* Ge substituting for one Mo atom at a depth of 2.4 Å in Si-terminated Mo₃Si(110): rev-vdW-DF2 height h of Ge above the top atoms of the bare surface -2.51 Å, Ge offset from the lattice site 0.18 Å, nearest Ge–Mo separation 2.46 Å, nearest Ge–Si separation 2.56 Å, partial charge on Ge from Bader analysis -0.21 e, maximum relaxation distance of any host atom 0.15 Å
* Ge in place of one N atom 0.8 Å below the N-terminated ε-TaN(10-11) surface, Ge does not stay on-site when relaxed: rev-vdW-DF2 height h of Ge above the top atoms of the bare surface 0.51 Å, Ge offset from the lattice site 1.40 Å, nearest Ge–N separation 2.38 Å, nearest Ge–Ta separation 2.57 Å, partial charge on Ge from Bader analysis -0.49 e, maximum relaxation distance of any host atom 0.19 Å